Simulation summary

formula  system  theory  remark  result
vacancy on an O site in a stack of m-ZrO$_{2}$(010) with TiN(001) electrodes on both sides  distance to the outermost electrode plane 9.9 Å, interface 2, in ZrO$_{2}$ (monoclinic), coordination 3 Zr, sheet density 9.2×10¹³ cm⁻²  LAK  one site in one model; not checked against measurements  defect formation energy for electrons exchanged with the electrode Fermi level, with respect to O$_{2}$ molecules 6.37 eV; scavenging energy for moving this site's O into an existing N vacancy in the electrode (negative = favourable) 1.90 eV; E(O moved to nearer interface) − E(O at this site) 0.61 eV
C on O's site in a stack of monoclinic HfO2(010) between TiN(001) electrodes with 3.7 more O per nm²  2.2 Å from the electrode's outer plane at interface 1, at a site bonded to 2 Hf + 1 Ti, 9.4×10¹³ per cm²  DFT (PBEsol)  one site in one model; not checked against measurements  ΔE$_{f}$ at the electrode Fermi energy (reference states: graphite, O$_{2}$ molecule) 6.87 eV
Al on Hf's site in a stack of monoclinic HfO2(001) between TaN(001) electrodes  3.2 Å from the electrode's outer plane at interface 1, in the monoclinic HfO2, at a site bonded to 1 N + 6 O, 7.5×10¹³ per cm²  LAK  one site in one model; the defect moves or rebonds away from this site; includes another atom's leaving its site; not checked against measurements  E$_{form}$ at the electrode's E$_{F}$, chemical potentials from fcc Al and hcp Hf 2.08 eV
C on O's site in a stack of amorphous Al$_{2}$O$_{3}$ between Mo(110) electrodes with 6.2 more O per nm²  interface 1, a-Al$_{2}$O$_{3}$ side, 8.9 Å from the electrode's surface plane, site bonded to 3 Al, 8.9×10¹³ /cm²  HSE06 hybrid DFT  one site in one model; a lone defect's would differ; not checked against measurements  ΔE$_{f}$ at the electrode Fermi energy (reference states: graphite, O$_{2}$ molecule) 7.93 eV